Simulation summary

Compound, Case, Method, Minimum Hirshfeld spin population on any Br atom, Highest bromine atomic spin population (Hirshfeld)
gaseous HfCpBr3⁻, "doublet, anion of: tribromo(cyclopentadienyl)hafnium", ωB97X-D3(BJ), 0.03, 0.06
gaseous ZrCpBr3⁻, "doublet, anion of: tribromo(cyclopentadienyl)zirconium", ωB97X-D3(BJ), 0.03, 0.06
gaseous SnFBr3⁺, "doublet, cation of: tribromofluorotin", ωB97X-D3(BJ), -0.01, 0.50